First-principles data

compound & symmetry & system & theory & remark & formation energy [eV] \\
\hline
tetragonal Au1 Mo1 V2 & P4/mmm & neutral point defect v$_\text{V}$, 32-atom cell, chemical potentials of the pure elements & DFT-PBEsol & - & 1.92 \\
monoclinic Al5 As3 Ga1 P3 & Pm & neutral point defect V$_\text{As}$ (site 1 of 3), 24-atom cell, chemical potentials of the pure elements & DFT-PBEsol & doubtful & 3.67 \\
monoclinic Al1 Au2 Sr2 & C2/m & neutral point defect Al$_\text{Au}$ (9-fold site), 30-atom cell, chemical potentials of the pure elements & vdW-DF-cx & doubtful: it includes the strain energy of another functional's geometry & 0.91 \\
monoclinic Al4 Ca1 Mg8 & C2/m & neutral point defect Mg$_\text{i}$, 26-atom cell, chemical potentials of the pure elements & MS-B86bl & doubtful: it includes the strain energy of another functional's geometry & 2.16 \\
Nb2RhAl3 & P63/mmc & neutral Rh-on-Al antisite, 36-atom cell, from the pure elements & DFT-r2SCAN & - & 0.47 \\
trigonal Cs2 La1 Lu1 S4 & P$\bar{3}$m1 & neutral point defect O$_\text{i}$, 32-atom cell, chemical potentials of the pure elements & DFT-r2SCAN & - & -0.85 \\
CdZnO2 & I-42d & neutral O interstitial, 32-atom cell, from the pure elements & DFT-r2SCAN & - & 1.58 \\
cubic Co7 V1 & Fm$\bar{3}$m & neutral vanadium antisite on the Co site (next to 12 Co), supercell of 32 atoms, under cobalt-rich conditions & r2SCAN+rVV10 & doubtful & -0.39 \\
La8SnBi3Te4 & R-3m & neutral Te vacancy (site 2 of 2), 32-atom cell, from the pure elements & PET-OMat-S (machine-learned potential) & - & 4.15 \\
rhombohedral Al1 In6 P6 Sb1 & R3m & neutral point defect V$_\text{P}$ (site 1 of 6), 42-atom cell, chemical potentials of the pure elements & DFT-PBEsol & doubtful: it relaxed to a cell whose proportions differ from the given one's by over 8% & 2.23 \\
tetragonal Ba2 Br1 F2 I1 & P4mm & neutral point defect F$_\text{i}$, 24-atom cell, chemical potentials of the pure elements & SevenNet-l3i5 (machine-learned potential) & - & -1.70 \\
monoclinic F1 Mo1 O4 Sc1 & C2/m & neutral point defect V$_\text{Sc}$, 28-atom cell, chemical potentials of the pure elements & DFT-HSE06 & - & 17.45 \\
MgSc4C2S & P-6m2 & neutral Sc vacancy (6-fold site), 32-atom cell, from the pure elements & OFR2 & doubtful: it includes the strain energy of another functional's geometry & 5.16 \\
trigonal Hf2 Se3 Ta1 Te3 & P3m1 & neutral point defect Ta$_\text{Hf}$ (next to 6 Te), 36-atom cell, chemical potentials of the pure elements & PET-MAD-S 1.6 (machine-learned potential) & doubtful: it includes the strain energy of another functional's geometry & 1.67 \\
monoclinic Hf1 Ta5 W6 & C2/m & neutral point defect Ta$_\text{W}$ (14-fold site), 24-atom cell, chemical potentials of the pure elements & DFT-r2SCAN & - & 0.19 \\
tetragonal B2 Mg2 Ni1 Rh5 & P4/mbm & neutral point defect V$_\text{Mg}$, 40-atom cell, chemical potentials of the pure elements & DFT-HSE06 & doubtful: it includes the strain energy of another functional's geometry & 3.71 \\
Cs2ZrCl4Br2 & C2/m & neutral Br vacancy, 36-atom cell, from the pure elements & DFT-HSE06 & doubtful: it includes the strain energy of another functional's geometry & 3.19 \\
hexagonal Mo3 S6 Se2 V1 & P$\bar{6}$m2 & neutral point defect Mo$_\text{S}$ (site 2 of 3), 36-atom cell, chemical potentials of the pure elements & DFT-HSE06 & doubtful: it includes the strain energy of another functional's geometry & 4.90 \\
monoclinic Nb1 Te4 Zr1 & C2/m & neutral point defect Te$_\text{Nb}$, 36-atom cell, chemical potentials of the pure elements & r2SCAN+D3(BJ) & - & 2.23 \\
trigonal Al3 Cu1 Ge2 Mg3 & P31m & neutral point defect V$_\text{Al}$, 27-atom cell, chemical potentials of the pure elements & DFT-PBEsol & - & 0.90 \\
orthorhombic Mn1 Ti1 V2 & Immm & neutral point defect v$_\text{Mn}$, 36-atom cell, chemical potentials of the pure elements & r2SCAN+rVV10 & - & 2.37 \\
rhombohedral ordered BaS$_{0.25}$Se$_{0.75}$ & R$\bar{3}$m & neutral point defect Se$_\text{S}$, 32-atom cell, chemical potentials of the pure elements & r2SCAN+rVV10 & - & 0.23 \\
monoclinic Mo1 Se4 Sn1 & Cm & neutral point defect V$_\text{Sn}$, 36-atom cell, chemical potentials of the pure elements & DFT-HSE06 & doubtful: it includes the strain energy of another functional's geometry & 1.29 \\
tetragonal ordered Sc$_{0.25}$Ga$_{0.5}$Al$_{0.25}$N & P$\bar{4}$m2 & neutral point defect V$_\text{Sc}$, 32-atom cell, chemical potentials of the pure elements & DFT-r2SCAN & - & 9.40 \\
tetragonal Te3 Tl5 & I4/mcm & neutral point defect Tl$_\text{Te}$ (8-fold site), supercell of 32 atoms, under thallium-rich conditions & DFT-r2SCAN & - & -0.36 \\
monoclinic ordered PtS$_{0.75}$SeTe$_{0.25}$ & Cm & neutral point defect Se$_\text{S}$ (site 1 of 3), 24-atom cell, chemical potentials of the pure elements & optB88-vdW & doubtful: it includes the strain energy of another functional's geometry & 0.35 \\
tetragonal Hf2 Mg1 Pd9 & P4/mmm & neutral point defect V$_\text{Pd}$ (site 3 of 4), 24-atom cell, chemical potentials of the pure elements & DFT-PBEsol & - & 2.24 \\
orthorhombic Al2 In1 Y5 & Fmmm & neutral point defect V$_\text{In}$, 32-atom cell, chemical potentials of the pure elements & DFT-PBEsol & - & 2.72 \\
monoclinic Ag3 Al1 & C2/c & neutral point defect V$_\text{Ag}$ (next to 9 Ag and 3 Al), supercell of 32 atoms, under silver-rich conditions & r2SCAN+D4 & - & 0.76 \\
tetragonal Al1 Au2 Ba1 Ga1 & I$\bar{4}$m2 & neutral point defect H$_\text{i}$, 25-atom cell, chemical potentials of the pure elements & DFT-r2SCAN & - & -0.21 \\
trigonal Al9 Ni1 Pt5 & P3m1 & neutral point defect V$_\text{Al}$ (site 8 of 9), 45-atom cell, chemical potentials of the pure elements & DFT-HSE06 & doubtful: it includes the strain energy of another functional's geometry & 3.16 \\
tetragonal In3 Sc12 Ti1 & P4/mmm & neutral point defect Sc$_\text{In}$ (site 2 of 2), 32-atom cell, chemical potentials of the pure elements & DFT-PBEsol & - & 1.74 \\